WSeTe in P3m1, No. 156, Vac_{Se} (q = 0) defect (site 4 of 4), vs. pure elements, 36 atoms/cell; DFT-LDA (remark: doubtful: it includes the strain energy of another functional's geometry); formation energy: 3.67 eV
TaSiC2 in P6_3mc, No. 186, Si_{C} (q = 0) defect (next to 1 Si and 3 Ta), vs. pure elements, 32 atoms/cell; DFT (PBE) (remark: doubtful: it includes the strain energy of another functional's geometry); formation energy: 2.94 eV
NiSnO2Cl2 in Pmm2, neutral Cl vacancy (next to 2 Ni), 24-atom cell, from the pure elements; rev-vdW-DF2; formation energy: 2.10 eV
NbSe2 in P63/mmc, neutral Nb vacancy, 24-atom cell, Nb-rich; DFT-LDA (remark: doubtful: it includes the strain energy of another functional's geometry); formation energy: 4.21 eV
Na3BiO4 in P2/c, No. 13, Vac_{Bi} (q = 0) defect, vs. pure elements, 32 atoms/cell; DFT-LDA (remark: doubtful: it includes the strain energy of another functional's geometry); formation energy: 11.62 eV
TiW2CN2 in P-6m2, No. 187, N_{C} (q = 0) defect, vs. pure elements, 24 atoms/cell; DFT (PBEsol); formation energy: -0.39 eV
platinum diselenide (PtSe2), Vac_{Se} (q = 0) defect in a sheet, Se-rich limit, 36-atom supercell; DFT (PBE); formation energy: 1.89 eV
LiMg14Zr in Amm2, No. 38, Vac_{Mg} (q = 0) defect (site 2 of 7), vs. pure elements, 32 atoms/cell; PET-OMat-S (machine-learned potential); formation energy: 0.94 eV
M'-yttrium tantalate, Vac_{Ta} (q = 0) defect, vs. pure elements, 24 atoms/cell; PET-OMat-S (machine-learned potential); formation energy: 17.07 eV
B20 cobalt monosilicide in P2_13, No. 198, Co_{Si} (q = 0) defect, Si-rich limit, 32-atom supercell; DFT (PBEsol); formation energy: 3.67 eV
GaBNSb in R3m, neutral B vacancy, 28-atom cell, from the pure elements; SevenNet-l3i5 (machine-learned potential) (remark: doubtful: it includes the strain energy of another functional's geometry); formation energy: 0.36 eV
gallium selenide (GaSe), Vac_{Ga} (q = 0) defect in a sheet, Se-rich limit, 32-atom supercell; DFT-LDA (remark: doubtful: it includes the strain energy of another functional's geometry); formation energy: 1.58 eV
ordered Sn0.375Si0.125Ge0.5 in P3m1, No. 156, Vac_{Ge} (q = 0) defect (site 3 of 4), vs. pure elements, 32 atoms/cell; r²SCAN+rVV10 (remark: doubtful: it includes the strain energy of another functional's geometry); formation energy: 1.98 eV
ordered WS1.5Se0.5 in P-3m1, No. 164, Se_{S} (q = 0) defect (site 2 of 3), vs. pure elements, 36 atoms/cell; DFT-LDA (remark: doubtful: it includes the strain energy of another functional's geometry); formation energy: 0.55 eV
InGaAsSb in R3m, No. 160, Sb_{i} (q = 0) defect, vs. pure elements, 52 atoms/cell; PET-OMat-S (machine-learned potential); formation energy: 1.88 eV
Li2TaNbO6 in R3, No. 146, Vac_{Ta} (q = 0) defect, vs. pure elements, 40 atoms/cell; DFT (PBE); formation energy: 17.29 eV
CaLaCu4Ge4 in C2/m, neutral La interstitial, 30-atom cell, from the pure elements; MACE-MPA-0 (machine-learned potential); formation energy: 1.58 eV
CaMgSi in Pnma, neutral Mg-on-Si antisite, 24-atom cell, from the pure elements; r2SCAN meta-GGA (remark: doubtful: it includes the strain energy of another functional's geometry); formation energy: 2.69 eV
TiPt3Si4 in Pm, No. 6, Vac_{Pt} (q = 0) defect (site 1 of 3), vs. pure elements, 32 atoms/cell; PET-OMAD-S (machine-learned potential); formation energy: 1.97 eV
YInAlN3 in P3m1, No. 156, Vac_{Al} (q = 0) defect, vs. pure elements, 24 atoms/cell; DFT-LDA (remark: doubtful: it includes the strain energy of another functional's geometry); formation energy: 7.29 eV
W5Mo2C7 in Cm, No. 8, Vac_{C} (q = 0) defect (site 6 of 7), vs. pure elements, 42 atoms/cell; r2SCAN meta-GGA; formation energy: 2.41 eV
AlWCN in P3m1, No. 156, Vac_{W} (q = 0) defect, vs. pure elements, 36 atoms/cell; DFT (PBE); formation energy: 2.25 eV
LiCuIn2Te4 in I-4, No. 82, Li_{Cu} (q = 0) defect, +2% biaxial (001) strain, 32-atom supercell, elemental reference states; r2SCAN meta-GGA; formation energy: -1.70 eV
Mo3CrN4 in P-3m1, No. 164, Vac_{Mo} (q = 0) defect (site 1 of 2), vs. pure elements, 32 atoms/cell; DFT (PBEsol) (remark: doubtful); formation energy: 1.77 eV
Ru2Al3 in I4/mmm, No. 139, Vac_{Al} (q = 0) defect (next to 9 Al and 5 Ru), Al-rich limit, 25-atom supercell; optB88-vdW (remark: doubtful: it includes the strain energy of another functional's geometry); formation energy: 2.55 eV
GeSi5 in P3m1, No. 156, Vac_{Si} (q = 0) defect (site 4 of 5), Ge-rich limit, 24-atom supercell; SCAN (remark: doubtful: it includes the strain energy of another functional's geometry); formation energy: 3.71 eV
Ga5ScN6 in R3, No. 146, N_{i} (q = 0) defect, vs. pure elements, 24 atoms/cell; SevenNet-l3i5 (machine-learned potential); formation energy: 2.50 eV
AlB2-type yttrium diboride, H_{i} (q = 0) defect, Y-rich limit, 24-atom supercell; r2SCAN meta-GGA; formation energy: 0.06 eV
KCu4S3 in P4/mmm, No. 123, Vac_{K} (q = 0) defect, vs. pure elements, 32 atoms/cell; LAK (remark: doubtful: it includes the strain energy of another functional's geometry); formation energy: 2.57 eV
hR6-calcium disilicide, Vac_{Si} (q = 0) defect (site 2 of 2), Si-rich limit, 24-atom supercell; r2SCAN meta-GGA; formation energy: 2.52 eV
ordered Ge0.1Si0.9 in Cm, No. 8, Ge_{i} (q = 0) defect, Ge-rich limit, 30-atom supercell; revTPSS (remark: doubtful: it includes the strain energy of another functional's geometry); formation energy: 3.43 eV
NbWSe2Te2 in P-6m2, neutral W vacancy, 24-atom cell, from the pure elements; PET-OMAD-S (machine-learned potential) (remark: doubtful: it includes the strain energy of another functional's geometry); formation energy: 2.26 eV